Simulation summary

## Hf6Ga2C (P4/mmm)
r2SCAN results
ΔHf: -0.4 eV atom⁻¹

## rhombohedral Sr2AsBr (R-3m, #166)
r2SCAN results
elastic stiffness coefficient c13: 17.66 GPa
elastic stiffness coefficient c33: 43.04 GPa
elastic stiffness coefficient c44: 17.83 GPa
ν_VRH: 0.239
longitudinal wave velocity of the polycrystalline aggregate: 3.680 km/s
transverse sound velocity vt of the polycrystalline aggregate: 2.155 km/s

## AgGaSe2 (P-4m2)
vdW-DF3-opt2 results
polycrystalline shear modulus in the Voigt-Reuss-Hill approximation: 15.99 GPa
modulus of elasticity (Hill average): 43.75 GPa
elastic stiffness coefficient c11: 81.90 GPa
elastic stiffness coefficient c12: 30.03 GPa
elastic stiffness coefficient c13: 49.15 GPa
elastic stiffness coefficient c33: 80.51 GPa

## trigonal AlInPAs (P3m1, #156)
PBEsol results
Debye characteristic temperature from elastic data: 322.6 K

## monoclinic intermetallic Cu4LiAl (C2/m, #12), under uniaxial strain of +2% in the [001] direction, other dimensions fixed
vdW-DF2 results
DOS within ~0.2 eV of EF: 0.307 states/eV per atom
strain energy Es: 1.786 meV/atom
σ_uniaxial (tensile > 0): 2.150 GPa

## monoclinic tantalum niobium nickel silicide (TaNb3Ni2Si4) (Cm, #8)
r2SCAN+rVV10 results
DOS within ~0.2 eV of EF: 0.240 states/eV per atom

## orthorhombic intermetallic BaHg2 (Imma, #74)
BEEF-vdW results
remark: doubtful
DOS within ~0.4 eV of EF: 0.760 states/eV per atom

## GaBN2 (C2/m)
r2SCAN+rVV10 results
electron effective mass: 0.46 mₑ

## monoclinic intermetallic W2Ru4IrPt (C2, #5), atomic ordering with C2 symmetry
HISS results
DOS within ~0.4 eV of EF: 0.264 states/eV per atom

## trigonal zirconium cobalt arsenide (ZrCo2As2) (P-3m1, #164)
r2SCAN results
volume: 16 Å3/atom

## trigonal intermetallic Ni3RhPt2 (P3m1, #156)
MACE-MPA-0 (machine-learned potential) results
remark: without LO-TO splitting
highest Γ-point phonon frequency: 263 cm⁻¹

## cubic double perovskite barium yttrium niobate
r2SCAN results
wavenumber of the lowest-lying optical phonon at the Brillouin zone centre (negative if imaginary): -79.56 cm⁻¹

## Sn2ZnN (P63/mmc)
LDA results
ΔHf: 0.2 eV atom⁻¹

## hexagonal intermetallic YNiIn (P-62m, #189), +1% biaxial strain parallel to (10-10)
r2SCAN results
DOS within ~0.2 eV of EF: 0.765 states/eV per atom
mean in-plane normal stress in the tension-positive convention: 1.255 GPa

## cubic copper tin tungsten selenide (Cu6SnWSe8) (F-43m, #216)
HSE06 results
theoretical smallest direct gap: 1.117 eV

## orthorhombic copper silver molybdenum telluride (CuAg3Mo2Te8) (F222, #22), +2% biaxial strain parallel to (010)
r2SCAN+rVV10 results
cell parameter a: 12.09 Å
b lattice parameter: 11.87 Å
cell length c: 12.40 Å
theoretical density: 5.975 g/cm3
average nearest-neighbor distance: 2.614 Å
minimum distance from Ag to its nearest neighbors: 2.741 Å

## triclinic C6H10Cl4N4Pt (P-1, #2), at 1.5 gigapascals
r2SCAN+SOC results
theoretical smallest direct gap: 2.545 eV

## cubic intermetallic TiV4Nb (F-43m, #216)
HSE06 results
remark: without LO-TO splitting
highest Γ-point phonon frequency: 289 cm⁻¹

## monoclinic C2H4Sb4 (P21/c, #14)
r2SCAN+rVV10 results
theoretical band-gap energy: 0.0 eV

## cubic barium indium oxide (Ba3InO) (Pm-3m, #221)
PBEsol results
B0: 37 GPa

## monoclinic tantalum niobium vanadium oxide (TaNb2VO10) (Cm, #8), at 6 gigapascals
mBJ results
hole effective mass mh* harmonically averaged over directions: 2.060 mₑ

## hexagonal intermetallic YPd2Tl3 (P6/mmm, #191)
rev-vdW-DF2 results
DOS within ~0.2 eV of EF: 0.500 states/eV per atom

## Cs2AlGaS4 (C2)
DD-r2SCANH results
theoretical smallest direct gap: 5.500 eV

## rhombohedral intermetallic Ir3Co4 (R3m, #160), -1% uniaxial strain parallel to [1-100]
HSE06 results
magnetic moment: 1.2 μB/atom

## Rb4BeAsP (R3m), on the lattice of Cs4BeAsP
r2SCAN results
electron effective mass: 0.29 mₑ

## MnAu3Mg (P21/m)
HISS results
DOS within ~0.2 eV of EF: 0.247 states/eV per atom
spin polarization near the Fermi level: -3.12 %
highest spin magnetic moment among all atomic sites: 4.567 Bohr magnetons

## monoclinic C4H9PO4Se (Pc, #7)
MACE-MPA-0+D3(BJ) (machine-learned potential) results
volume: 12 Å3/atom

## monoclinic C2H5N3O3 (Cc, #9)
rVV10 results
remark: doubtful
hole effective mass mh* harmonically averaged over directions: 3.402 mₑ

## rhombohedral barium bismuth bromide (Ba2BiBr) (R-3m, #166)
r2SCAN+rVV10 results
hole effective mass mh* harmonically averaged over directions: 0.528 mₑ

## triclinic C4H12Br6O4Ta2 (P-1, #2)
HSE06+D3 results
theoretical smallest direct gap: 3.629 eV

## trigonal LuBaP2O8 (P-3m1, #164), at 8 gigapascals
r2SCAN+SOC results
volume: 14 Å3/atom

## tetragonal intermetallic MnFe4Co2Pt (I4/mmm, #139)
r2SCAN results
B0: 170 GPa